Q: What does DFT (r2SCAN) give for In4B [C2/m]?
A: The ρ is 6.97 g/cm3, the E_coh is 3.10 eV per atom and the density of states at the Fermi energy is 0.36 per eV per atom.